First-principles data

In the lab, GaSe (phase not stated) shows an electron mass of 0.5 m_e (in the basal plane, indirect-gap conduction band minimum) and a hole mass of 0.5 m_e (density-of-states, approximate value, p-type, Hall constant). Calculations on GaSe (space group C2/m) with r2SCAN+rVV10 yield an electron density-of-states effective mass of 0.83 m0, a minimum directional electron effective mass of 0.26 m0, an effective electron mass m_n* in the direction of largest mass of 1.26 m0, an energy of the next band above the CBM at the same k-point, relative to the CBM of 0.76 eV, a m*_DOS,h of 1.40 m0 and a smallest principal effective mass of holes of 0.57 m0.